a-Al2O3 with an OH site density of 7.2 sites/nm², Mo(CO)6 adsorbed on a full inhibitor layer of butanoic acid (bound by nPrCOOH + OH* → C4H7O2* + H2O; 4.5 per nm²), cell footprint 1.11 nm² | r2SCAN+rVV10 (remark: not checked against measurements; one patch of a glass that a learned potential made; the slab has a lower form) | energy change on adsorption of the intact molecule (negative if bound) -0.50 eV
low-density amorphous InGaZnO4 (4.75 g/cm³) with one O atom replaced by F, site: O, original bonds: O–In 2.11 Å, O–In 2.14 Å, O–In 2.26 Å | HISS (remark: a learned potential made the glass; not checked against measurements; one site in one model) | reaction energy for filling the oxygen vacancy with ½F2 (charge state 0 → +1, Fermi level at the CBM, negative if favorable) -4.19 eV | reaction energy for filling the oxygen vacancy with ½F2 (charge state +2 → +1, Fermi level at the CBM, negative if favorable) -5.91 eV
amorphous Ga-Zn mixed oxide with a molar Ga-to-Zn ratio of 1:5, H atom (neighbours Zn at 1.64 Å (which has 3 O), Zn at 1.78 Å (3 O), Zn at 1.95 Å (3 O); nearest O at 2.68 and 2.78 Å) at interstitial H (charge -1; as H on metal; nearest metals Zn at 1.6 Å, Zn at 1.8 Å, Zn at 1.9 Å, Zn at 3.3 Å and Zn at 3.4 Å) | LAK on r2SCAN geometries (remark: such values missed their lab check, which had only other elements; a learned potential made the glass; usually not the lowest form at this charge) | ²H QCC (C_Q) 0.060 MHz | EFG asymmetry parameter η 0.44
nitrided SiO2 on Si(001), added F atom (bonded to 1 Si at 1.66 Å; 0.9 Å into the Si from the interface) at a regular Si-Si bond with added F (charge +1; 1.2 Å into the Si from the interface) in a stack | HSE06 ΔSCF (remark: atoms' shifts narrowly missed their lab check; one small model of the interface) | XPS binding energy of F 1s from the silicon valence-band edge, calibrated to a single measured peak 686.23 eV
bare Mo(110) slab, O atom (in C10H14CuO4; bonded to C, and to 2 Mo of the surface; O-C 1.45 Å, O-surface Mo 2.10 to 2.18 Å) of the adsorbed product of the step Cu(acac)2 → Cu(acac)* + acac*, at a coverage of 0.89/nm² | r2SCAN ΔSCF on r2SCAN+rVV10 geometries (remark: not checked against measurements; the product may have lower forms) | O 1s BE shift from O with 2 bonded H neighbors in H2O vapor (WF of the adsorbate-free surface added) -4.20 eV | initial-state O 1s binding energy shift (vs. O bound to 2 H in gaseous H2O, work function of the adsorbate-free surface added) 1.35 eV | final-state (FS) term of the O 1s CLS (ref. O bound to 2 H in H2O gas, adsorbate-free surface WF added) -5.55 eV
the bcc W(001) / 8.3 Cl atoms per nm² / bcc W(001) junction, listed from the bottom up, close-packed rows parallel | PBEsol + SOC + Landauer transport (remark: the same calculation in r2SCAN missed its lab check on sharp joins of pure metals; an idealized interface) | Sharvin-corrected specific resistance 1.98 fΩ m² | mean electron reflection probability 61.9 % | area-normalized Landauer conductance 0.3126 ×10¹⁵ S/m²
Ti2CN (I41/amd), Cu migration by the interstitial mechanism, an ordered alloy | RPBE on r2SCAN geometries (remark: not checked against measurements) | migration barrier Em (∥ [100]) 1.35 eV | migration barrier in all three dimensions 1.49 eV | transition-state solution energy of Cu, highest saddle, vs. elemental bulk Cu 7.82 eV
clean Si(100)-p(2×2) with buckled dimers, C atom (in C2H6N; bonded to 3 H and N; one of 2 alike) of the adsorbed product of the step HfCp(NMe2)3 → Hf(C5H5)(NMe2)2* + NMe2*, at a coverage of 0.85/nm² | r2SCAN ΔSCF on r2SCAN+rVV10 geometries (remark: not checked against measurements; the product may have lower forms) | ΔEB(C 1s) relative to C bound to one N and 3 H in gaseous (C5H5)Hf[N(CH3)2]3 -0.30 eV | initial-state C 1s binding-energy shift vs. C bound to 3 H and N in gas-phase CpHf(NMe2)3 1.16 eV | final-state (relaxation) contribution to the C 1s binding-energy shift vs C bound to 3 H and one N in gaseous CpHf(NMe2)3 -1.46 eV
β-silicon nitride, rhodium on the silicon site, net magnetization 1 μB (q = -4), 0 μB (q = -5) | DFT-HSE06 (remark: an unsure charge correction; such values missed their lab check) | free-to-bound emission linewidth at 0 K (hole capture in charge state -5) 0.53 eV
silanol-terminated SiO2 (α-cristobalite, (101) face) with 4.9 single ≡Si–OH sites per nm², C atom (in C13H17HfO4; bonded to H, 2 C and Hf; C-C 1.48 to 1.54 Å, C-Hf 2.29 Å) of the adsorbed product of the step O-Hf(MeCp)2(OMe)* + O3 → O-Hf(MeCp)(OMe)(MeCpO3)* (earlier: Hf(MeCp)2Me(OMe) binds at O-H and loses Me as CH4), at a coverage of 0.61/nm² | r2SCAN ΔSCF on r2SCAN+rVV10 geometries (remark: its lab check passed, but had no case like this; the product may have lower forms) | C 1s binding energy (referenced to the vacuum level of the adsorbate-free surface, calibrated to one measured line) 289.20 eV
bare tetragonal SrTiO3(001), SrO-ended, surface O atom (bonded to Ti and 4 Sr; level with the surface's top heavy atom; one of 8 alike) | r2SCAN on r2SCAN+rVV10 geometries (remark: the real surface's full reconstruction is left out) | Bader charge on O in the ground state -1.38 e | net Bader charge of the core-ionized oxygen atom, core-hole charge included -0.83 e
wurtzite-type AlN with calcium substituted on 4.17% and tin on 4.17% of the cation sites, zero stress, single Al44Ca2Sn2N48 SQS, monodomain state | r2SCAN+rVV10 (remark: not checked against measurements) | piezoelectric coefficient e33 1.55 C/m² | piezoelectric coefficient e31 -0.61 C/m² | piezoelectric coefficient e15 -0.35 C/m² | e31,eff of a substrate-clamped thin film -1.10 C/m²